Calculated properties

formula, system, method, remark, quadrupole coupling C_Q of ²H [MHz], field-gradient asymmetry η
amorphous indium gallium zinc oxide with an atomic ratio of In:Ga:Zn = 2:1:2, "H atom (neighbours In at 1.89 Å (which has 5 O), In at 1.94 Å (4 O); nearest O at 2.62 and 2.94 Å) at an O vacancy holding two H (charge 0; as two H on metals; the missing O was bonded to 2 In and 2 Zn; nearest metals In at 2.2 Å, In at 2.2 Å, Zn at 2.6 Å, Zn at 3.1 Å and In at 3.7 Å)", r²SCAN, "such values missed their lab check, which had only other elements; a learned potential made the glass", 0.064, 0.09
amorphous indium gallium zinc oxide with an atomic ratio of In:Ga:Zn = 5:1:3, "H atom (neighbours In at 1.85 Å (which has 4 O), In at 2.17 Å (5 O); nearest O at 2.79 and 2.86 Å) at an O vacancy holding one H (charge +1; as H on metal; the missing O was bonded to 3 In and 1 Zn; nearest metals In at 1.9 Å, In at 2.5 Å, In at 2.5 Å, Zn at 2.6 Å and In at 3.3 Å)", HSE06 on r2SCAN geometries, "such values missed their lab check, which had only other elements; a learned potential made the glass; includes a lasting rearrangement of the glass", 0.056, 0.02
a-InGaZnO₄ (cooling rate 3 K/ps), "H atom (neighbours Zn at 1.66 Å (which has 3 O), In at 1.87 Å (5 O), Zn at 1.97 Å (4 O); nearest O at 2.45 and 2.48 Å) at an O vacancy holding one H (charge -1; as H on metal; the missing O was bonded to 1 In, 1 Ga and 2 Zn; nearest metals Zn at 1.6 Å, Zn at 1.9 Å, Ga at 2.2 Å, In at 2.6 Å and Ga at 3.0 Å)", HSE06 on r2SCAN geometries, "such values missed their lab check, which had only other elements; a learned potential made the glass; metals trap two of the electrons, and in HSE06 such forms are almost never as stable as charge +1", 0.039, 0.89
amorphous indium gallium zinc oxide with an atomic ratio of In:Ga:Zn = 2:1:3, "H atom (of a hydroxyl; nearest O at 1.014 and 1.52 Å; its O has Zn at 1.98 Å (which has 4 O), In at 2.16 Å (5 O), Zn at 2.33 Å (4 O)) at an O vacancy holding two H (charge +2; as one H on metal and a hydroxyl; the missing O was bonded to 1 In and 2 Zn; nearest metals Zn at 1.9 Å, In at 2.2 Å, Zn at 2.4 Å, In at 3.1 Å and Zn at 3.6 Å)", LAK on r2SCAN geometries, "such values missed their lab check, which had only other elements; a learned potential made the glass", 0.149, 0.10
amorphous indium gallium zinc oxide with an atomic ratio of In:Ga:Zn = 1:1:2, "H atom (neighbours Zn at 1.66 Å (which has 4 O), Zn at 1.68 Å (4 O); nearest O at 2.49 and 2.65 Å) at interstitial H (charge -1; as H on metal; nearest metals Zn at 1.7 Å, Zn at 1.7 Å, Ga at 2.5 Å, Zn at 3.0 Å and Ga at 3.2 Å)", LAK on r2SCAN geometries, "such values missed their lab check, which had only other elements; a learned potential made the glass; usually not the lowest form at this charge", 0.065, 0.24
amorphous In-Zn oxide (In:Zn = 2:1), "H atom (neighbours In at 1.84 Å (which has 5 O), In at 2.17 Å (4 O); nearest O at 2.44 and 2.71 Å) at an O vacancy holding one H (charge +1; as H on metal; the missing O was bonded to 4 In; nearest metals In at 2.1 Å, In at 2.2 Å, In at 2.6 Å, In at 3.0 Å and In at 3.5 Å)", LAK on r2SCAN geometries, "such values missed their lab check, which had only other elements; a learned potential made the glass", 0.050, 0.15
amorphous indium gallium zinc oxide with an atomic ratio of In:Ga:Zn = 4:2:3, "H atom (neighbours In at 1.94 Å (which has 5 O), In at 2.09 Å (5 O); nearest O at 2.64 and 2.72 Å) at an O vacancy holding two H (charge +2; as one H on metal and a hydroxyl; the missing O was bonded to 3 In and 1 Zn; nearest metals In at 2.0 Å, Zn at 2.1 Å, In at 2.3 Å, In at 2.7 Å and Ga at 3.1 Å)", HSE06 on r2SCAN geometries, "such values missed their lab check, which had only other elements; a learned potential made the glass", -0.028, 0.74
amorphous indium gallium zinc oxide with an atomic ratio of In:Ga:Zn = 3:1:2, "H atom (neighbours In at 1.85 Å (which has 4 O), Zn at 1.95 Å (4 O); nearest O at 2.60 and 2.79 Å) at an O vacancy holding one H (charge +1; as H on metal; the missing O was bonded to 1 In and 3 Zn; nearest metals Zn at 2.0 Å, In at 2.1 Å, Zn at 2.4 Å, Zn at 2.5 Å and Zn at 3.4 Å)", LAK on r2SCAN geometries, "such values missed their lab check, which had only other elements; a learned potential made the glass", 0.038, 0.42
amorphous In-Zn-O with In:Zn = 1:2, "H atom (of a hydroxyl; nearest O at 0.972 and 2.21 Å; its O has Zn at 2.05 Å (which has 4 O), Zn at 2.23 Å (4 O), In at 2.29 Å (6 O), Zn at 2.44 Å (5 O)) at interstitial H (charge +1; as a hydroxyl; nearest metals Zn at 2.4 Å, Zn at 2.6 Å, Zn at 2.6 Å, In at 2.7 Å and Zn at 2.8 Å)", r²SCAN, "such values missed their lab check, which had only other elements; a learned potential made the glass", 0.277, 0.03
amorphous In-Ga-Zn oxide (In:Ga:Zn = 2:2:1), "H atom (neighbours Ga at 1.67 Å (which has 4 O), Zn at 1.68 Å (4 O); nearest O at 2.42 and 2.63 Å) at interstitial H (charge -1; as H on metal; nearest metals Ga at 1.7 Å, Zn at 1.7 Å, In at 3.0 Å, Ga at 3.0 Å and In at 3.2 Å)", HSE06 on r2SCAN geometries, "such values missed their lab check, which had only other elements; a learned potential made the glass; usually not the lowest form at this charge; includes a lasting rearrangement of the glass", 0.065, 0.52
amorphous indium gallium zinc oxide with an atomic ratio of In:Ga:Zn = 1:1:4, "H atom (of a hydroxyl; nearest O at 0.970 and 2.24 Å; its O has Ga at 1.94 Å (which has 4 O), Zn at 2.06 Å (4 O), In at 2.57 Å (6 O)) at interstitial H (charge -1; as a hydroxyl; nearest metals Ga at 2.5 Å, Zn at 2.7 Å, In at 2.8 Å, Ga at 3.4 Å and Zn at 3.6 Å)", LAK on r2SCAN geometries, "such values missed their lab check, which had only other elements; a learned potential made the glass; metals trap two of the electrons, and in HSE06 such forms are almost never as stable as charge +1; includes a lasting rearrangement of the glass", 0.286, 0.02
amorphous indium gallium zinc oxide with an atomic ratio of In:Ga:Zn = 2:1:1, "H atom (neighbours In at 1.80 Å (which has 4 O); nearest O at 2.62 and 2.65 Å) at interstitial H (charge -1; as H on metal; nearest metals In at 1.8 Å, Ga at 2.4 Å, In at 2.6 Å, In at 3.2 Å and Zn at 3.4 Å)", HSE06 on r2SCAN geometries, "such values missed their lab check, which had only other elements; a learned potential made the glass; usually not the lowest form at this charge; includes a lasting rearrangement of the glass", 0.053, 0.09
amorphous indium gallium zinc oxide with an atomic ratio of In:Ga:Zn = 1:3:6, "H atom (of a hydroxyl; nearest O at 1.013 and 1.61 Å; its O has Ga at 2.01 Å (which has 4 O), Zn at 2.07 Å (4 O), In at 2.27 Å (5 O)) at interstitial H (charge +1; as a hydroxyl; nearest metals Ga at 2.4 Å, In at 2.6 Å, In at 2.6 Å, Zn at 2.7 Å and Zn at 2.9 Å)", LAK on r2SCAN geometries, "such values missed their lab check, which had only other elements; a learned potential made the glass", 0.159, 0.03
amorphous indium gallium zinc oxide with an atomic ratio of In:Ga:Zn = 5:1:6, "H atom (neighbours Zn at 1.71 Å (which has 3 O), In at 2.00 Å (4 O), In at 2.03 Å (4 O); nearest O at 2.69 and 2.70 Å) at an O vacancy holding one H (charge -1; as H on metal; the missing O was bonded to 2 In and 2 Zn; nearest metals Zn at 1.9 Å, In at 2.1 Å, In at 2.1 Å, Zn at 2.5 Å and In at 3.2 Å)", r²SCAN, "such values missed their lab check, which had only other elements; a learned potential made the glass; it may ionize in a larger cell; metals trap two of the electrons, and in HSE06 such forms are almost never as stable as charge +1; the sign means little, as η is near 1", 0.040, 0.96
amorphous indium gallium zinc oxide with an atomic ratio of In:Ga:Zn = 1:2:1, "H atom (neighbours In at 1.77 Å (which has 4 O), Ga at 1.95 Å (4 O); nearest O at 2.37 and 2.55 Å) at an O vacancy holding two H (charge 0; as two H on metals; the missing O was bonded to 3 In; nearest metals In at 2.1 Å, In at 2.1 Å, In at 2.1 Å, Ga at 3.2 Å and Zn at 3.7 Å)", LAK on r2SCAN geometries, "such values missed their lab check, which had only other elements; a learned potential made the glass", 0.051, 0.48
amorphous indium gallium zinc oxide with an atomic ratio of In:Ga:Zn = 1:3:2, "H atom (of a hydroxyl; nearest O at 0.984 and 1.89 Å; its O has Zn at 2.01 Å (which has 4 O), Ga at 2.03 Å (4 O)) at interstitial H (charge -1; as a hydroxyl; nearest metals Zn at 2.6 Å, Ga at 2.6 Å, Ga at 2.7 Å, In at 3.3 Å and In at 3.3 Å)", LAK on r2SCAN geometries, "such values missed their lab check, which had only other elements; a learned potential made the glass; metals trap two of the electrons, and in HSE06 such forms are almost never as stable as charge +1", 0.238, 0.04